Calculated properties

Task: estimate the an optimally tuned hybrid (PBE-based, with a spin-orbit correction) result for AuLuS2 (R-3m, No. 166).
Answer: calculated Eg,dir − Eg,fund (OT hybrid functional) 1.01 eV